At the r²SCAN+rVV10 level, MnCu4C2S2 (space group P1) shows a volumetric mass density of 5.11 g/cc, an E_compound − E_competing phases of 64 meV/atom, a cohesive energy per atom of 4.87 eV/atom and a DOS at the Fermi level of 0.26 per eV per atom.

At the r²SCAN+U level, ScV3O6 (space group P1) shows a volumetric mass density of 4.64 g/cc.

At the r2SCAN meta-GGA level, SrAlO2F (space group P3) shows a volumetric mass density of 3.97 g/cc and a cohesive energy per atom of 5.85 eV/atom.

According to r²SCAN+rVV10, LaInSe3 (space group P21/m) has a volumetric mass density of 6.37 g/cc, an E_compound − E_competing phases of 4 meV/atom and a cohesive energy per atom of 4.52 eV/atom. Experiment gives LaInSe3 (hexagonal) a density of 5.78 g/cm³ (directly measured density, not X-ray).

According to r2SCAN meta-GGA, CrMoN2 (space group Pmn21) has a volumetric mass density of 7.72 g/cc, an E_compound − E_competing phases of 45 meV/atom and a cohesive energy per atom of 5.33 eV/atom.

At the r2SCAN meta-GGA level, Ti2AuGa (space group Cmcm) shows a volumetric mass density of 9.24 g/cc, an E_compound − E_competing phases of 5 meV/atom, a cohesive energy per atom of 4.41 eV/atom and a DOS at the Fermi level of 0.64 per eV per atom.

According to r2SCAN meta-GGA, ZrGe5 (space group Cmcm) (no spin) has a volumetric mass density of 6.07 g/cc, a cohesive energy per atom of 4.35 eV/atom and a DOS at the Fermi level of 0.197 per eV per atom.

At the r²SCAN+rVV10 level, IrSe2 (space group P21/c) (no spin) shows a volumetric mass density of 9.20 g/cc and a cohesive energy per atom of 4.68 eV/atom.

At the r2SCAN meta-GGA level, V7Mn8Si (space group R3m) shows a volumetric mass density of 6.33 g/cc, an E_compound − E_competing phases of 46 meV/atom, a cohesive energy per atom of 4.18 eV/atom and a DOS at the Fermi level of 0.47 per eV per atom.

According to r²SCAN+U, CaCu3O4 (space group P2/m) has a volumetric mass density of 5.53 g/cc.

At the r2SCAN meta-GGA level, La3Mn2N5 (space group Immm) shows a volumetric mass density of 6.78 g/cc, a cohesive energy per atom of 5.41 eV/atom and a DOS at the Fermi level of 0.18 per eV per atom.

According to r²SCAN+rVV10, VNi3P3 (space group Cmcm) has a volumetric mass density of 6.23 g/cc, an E_compound − E_competing phases of 70 meV/atom, a cohesive energy per atom of 4.91 eV/atom and a DOS at the Fermi level of 0.41 per eV per atom.

At the r2SCAN meta-GGA level, MnAl3Ge (space group Pmm2) shows a volumetric mass density of 4.22 g/cc, an E_compound − E_competing phases of 91 meV/atom, a cohesive energy per atom of 3.66 eV/atom and a DOS at the Fermi level of 0.36 per eV per atom.

At the r2SCAN meta-GGA level, Zr2Nb2Mn3 (space group P6/mmm) shows a volumetric mass density of 7.24 g/cc, an E_compound − E_competing phases of 27 meV/atom, a cohesive energy per atom of 4.93 eV/atom and a DOS at the Fermi level of 0.63 per eV per atom.

According to r²SCAN+rVV10, HfTiSe3 (space group C2/m) has a volumetric mass density of 6.93 g/cc, an E_compound − E_competing phases of 13 meV/atom, a cohesive energy per atom of 5.38 eV/atom and a DOS at the Fermi level of 0.25 per eV per atom.

At the r2SCAN meta-GGA level, Y2Pt3Si (space group Cm) shows a volumetric mass density of 11.42 g/cc, an E_compound − E_competing phases of 51 meV/atom, a cohesive energy per atom of 6.24 eV/atom and a DOS at the Fermi level of 0.68 per eV per atom.

According to r2SCAN meta-GGA, delafossite CuTaN2 has a volumetric mass density of 9.15 g/cc and a cohesive energy per atom of 6.06 eV/atom.

At the r²SCAN+rVV10 level, PdCu2Bi (space group P3) shows a volumetric mass density of 10.79 g/cc, an E_compound − E_competing phases of 157 meV/atom, a cohesive energy per atom of 3.81 eV/atom and a DOS at the Fermi level of 0.35 per eV per atom.

At the r2SCAN meta-GGA level, IrCu2Ag (space group Fm-3m) shows a volumetric mass density of 13.11 g/cc, an E_compound − E_competing phases of 275 meV/atom, a cohesive energy per atom of 4.17 eV/atom and a DOS at the Fermi level of 0.70 per eV per atom.

According to r²SCAN+U, VO (space group Pbcm) has a volumetric mass density of 5.57 g/cc and an E_compound − E_competing phases of 363 meV/atom. As measured, VO (Fm-3m) has a density of 5.76 g/cm³ (288 to 298 K).

At the r2SCAN meta-GGA level, Zr4CoPd4Sn4 (space group P-43m) shows a volumetric mass density of 8.40 g/cc, an E_compound − E_competing phases of 66 meV/atom, a cohesive energy per atom of 5.11 eV/atom and a DOS at the Fermi level of 0.20 per eV per atom.

According to r2SCAN meta-GGA, Mo3TcN4 (space group P63mc) has a volumetric mass density of 9.21 g/cc, an E_compound − E_competing phases of 116 meV/atom, a cohesive energy per atom of 5.70 eV/atom and a DOS at the Fermi level of 0.33 per eV per atom.

According to r2SCAN meta-GGA, La6VN (space group I4mm) has a volumetric mass density of 5.87 g/cc, a cohesive energy per atom of 4.42 eV/atom and a DOS at the Fermi level of 0.81 per eV per atom.

According to r²SCAN+rVV10, ZrMnP2S (space group P21/m) has a volumetric mass density of 4.38 g/cc, an E_compound − E_competing phases of 199 meV/atom, a cohesive energy per atom of 4.86 eV/atom and a DOS at the Fermi level of 0.15 per eV per atom.